First-principles data

With DFT (PBEsol), we obtain for tetragonal GaLuY2O (space group P4/mmm) (at 15 GPa) a lowest optical phonon frequency at Γ (imaginary shown as negative) of 116.6 cm⁻¹. With DFT (PBEsol), we obtain for rhombohedral SnPd2Ca (space group R-3m) a lowest optical phonon frequency at Γ (imaginary shown as negative) of 75.15 cm⁻¹. With DFT (PBEsol), we obtain for tetragonal Mo5TiSb2 (space group P-4m2) a lowest optical phonon frequency at Γ (imaginary shown as negative) of 112.5 cm⁻¹, a phonon contribution to the basal-plane electrical resistivity at 300 K of 18.44 μΩ·cm, a c-axis ρe-ph at 300 K of 23.74 μΩ·cm, an electron-phonon mass enhancement parameter λ of 0.449 and a conduction-electron mean free path at 300 K of 5.740 nm. Calculations on orthorhombic CsHO (space group Cmc21) (-1.5% biaxial strain in the (001) plane) with DFT (r2SCAN) yield a lowest optical phonon frequency at Γ (imaginary shown as negative) of 57.82 cm⁻¹, a mean clamped-ion dielectric constant of 2.795 and a static refractive index n(0) averaged over directions of 1.672. Calculations on NiCu2In (space group P4/mmm) with DFT (PBEsol) yield a lowest optical phonon frequency at Γ (imaginary shown as negative) of 122.4 cm⁻¹, a phonon contribution to the basal-plane electrical resistivity at 300 K of 6.958 μΩ·cm, a c-axis ρe-ph at 300 K of 9.435 μΩ·cm, an electron-phonon mass enhancement parameter λ of 0.248 and a conduction-electron mean free path at 300 K of 11.27 nm. Calculations on tetragonal ordered Cd0.25Hg0.5Zn0.25Te (space group P-4m2) (+2% biaxial strain in the (110) plane, other dimensions held) with DFT (PBEsol) yield a lowest optical phonon frequency at Γ (imaginary shown as negative) of 25.10 cm⁻¹. Calculations on hexagonal SnTa2 (space group P63/mmc) (on the lattice of Ta2Al) with DFT (PBEsol) yield a lowest optical phonon frequency at Γ (imaginary shown as negative) of -84.89 cm⁻¹. Calculations on trigonal Zn2MgF6 (space group P-31m) (at 12 GPa) with DFT (r2SCAN) yield a lowest optical phonon frequency at Γ (imaginary shown as negative) of 45.42 cm⁻¹, a mean clamped-ion dielectric constant of 2.294 and a static refractive index n(0) averaged over directions of 1.514. Calculations on tetragonal GaHg2AuTe4 (space group I-42m) with DFT (PBEsol) yield a lowest optical phonon frequency at Γ (imaginary shown as negative) of 21.45 cm⁻¹. Calculations on tetragonal ordered AlP0.75As0.25 (space group P-4m2) (+1% biaxial strain in the (001) plane) with DFT (PBEsol) yield a lowest optical phonon frequency at Γ (imaginary shown as negative) of 93.98 cm⁻¹. With PET-MAD-S 1.6 (machine-learned potential), we obtain for monoclinic Al2In3SbS6 (space group C2/m) a lowest optical phonon frequency at Γ (imaginary shown as negative) of -40.03 cm⁻¹. Calculations on monoclinic BiHg3ClI2 (space group Pm) (on the lattice of Cd3BiClI2) with DFT (PBEsol) (remark: doubtful) yield a lowest optical phonon frequency at Γ (imaginary shown as negative) of -28.70 cm⁻¹. With DFT (r2SCAN), we obtain for trigonal Cu2BaSe2 (space group P-3m1) (on the lattice of SrCu2Se2) a lowest optical phonon frequency at Γ (imaginary shown as negative) of 48.42 cm⁻¹. Calculations on monoclinic ordered Tl2PtSTe0.5Se0.5 (space group Cm) with PET-OMAD-S (machine-learned potential) yield a lowest optical phonon frequency at Γ (imaginary shown as negative) of 13.91 cm⁻¹. With DFT (r2SCAN), we obtain for Na2PbSnCl6 (space group R3) a lowest optical phonon frequency at Γ (imaginary shown as negative) of 52.39 cm⁻¹, a mean clamped-ion dielectric constant of 3.361, a static refractive index n(0) averaged over directions of 1.833 and an extraordinary minus ordinary refractive index of -0.005. Calculations on Zn4S3Te (space group P-4m2) with DFT (r2SCAN) yield a lowest optical phonon frequency at Γ (imaginary shown as negative) of 57.02 cm⁻¹, a lattice thermal conductivity at 300 K, averaged over x, y and z of 12.96 W/m·K, a lattice thermal conductivity perpendicular to the c axis at 300 K of 14.67 W/m·K, a κph ∥ c at 300 K of 9.526 W/m·K and a lattice thermal conductivity (κxx + κyy + κzz)/3 at 300 K with one isotope per element of 13.60 W/m·K.